Simulation summary

a-In–Ga–Zn–O with cation ratio In:Ga:Zn = 1:4:1, Ga atom (bonded to 5 O; 3.23 Å from the defect) at an O vacancy (charge +2; the missing O was bonded to 1 In, 1 Ga and 1 Zn; nearest metals Ga at 2.4 Å, Zn at 2.6 Å, In at 2.6 Å, Ga at 2.8 Å and Ga at 2.9 Å)
functional: LAK on r2SCAN geometries
remark: such values missed their lab check; a learned potential made the glass
⁷¹Ga quadrupolar coupling constant C_Q: 12.5 MHz